DFT results

crystal	space group	measured	method	result
tetragonal AgZn2GaTe4	I-42m	-	r²SCAN+rVV10	crystal density 5.84 g/cm³; decomposition energy ΔE_d (compound minus competing phases) 5 meV per atom; crystal binding energy relative to isolated atoms 2.86 eV/atom
BSeF	Amm2	-	r²SCAN+rVV10	crystal density 3.14 g/cm³; crystal binding energy relative to isolated atoms 4.64 eV/atom
double perovskite NaBa2IO6	-	-	r2SCAN meta-GGA	crystal density 5.95 g/cm³; decomposition energy ΔE_d (compound minus competing phases) -80 meV per atom; crystal binding energy relative to isolated atoms 4.35 eV/atom
RbTlI6	Pmn21	-	r²SCAN+rVV10	crystal density 5.31 g/cm³; decomposition energy ΔE_d (compound minus competing phases) 2 meV per atom; crystal binding energy relative to isolated atoms 2.13 eV/atom
rhombohedral Y3In3SnTe7	R3	-	r2SCAN meta-GGA	crystal density 5.71 g/cm³; decomposition energy ΔE_d (compound minus competing phases) 82 meV per atom; crystal binding energy relative to isolated atoms 3.76 eV/atom
rhombohedral Hf3ZrO4Se4	R3	-	r2SCAN meta-GGA	crystal density 8.50 g/cm³; decomposition energy ΔE_d (compound minus competing phases) 68 meV per atom; crystal binding energy relative to isolated atoms 6.47 eV/atom
tetragonal Hf2TiSb	I4/mcm	-	r2SCAN meta-GGA	crystal density 10.62 g/cm³; decomposition energy ΔE_d (compound minus competing phases) 39 meV per atom; crystal binding energy relative to isolated atoms 5.40 eV/atom; N(E_F) 0.78 per eV per atom
tetragonal Nb2CoGa8	P4/mmm	-	DFT-LDA	crystal density 8.19 g/cm³; N(E_F) 0.56 per eV per atom
cubic Li3Pb	Fm-3m	density = 5.06 g/cm³ (β-Li3Bi type, X-ray density, X-ray diffraction)	r2SCAN meta-GGA	crystal density 5.12 g/cm³; crystal binding energy relative to isolated atoms 2.27 eV/atom; N(E_F) 0.313 per eV per atom
trigonal Th2(CN2)N2	P-3m1	-	r2SCAN meta-GGA	crystal density 7.70 g/cm³; crystal binding energy relative to isolated atoms 6.99 eV/atom
tetragonal CaMgH	P4/nmm	-	r2SCAN meta-GGA	crystal density 1.73 g/cm³; decomposition energy ΔE_d (compound minus competing phases) 63 meV per atom; crystal binding energy relative to isolated atoms 2.38 eV/atom; N(E_F) 0.38 per eV per atom
tetragonal MoZnGa4	I4/mmm	-	r2SCAN meta-GGA	crystal density 6.74 g/cm³; decomposition energy ΔE_d (compound minus competing phases) 53 meV per atom; crystal binding energy relative to isolated atoms 3.17 eV/atom; N(E_F) 0.38 per eV per atom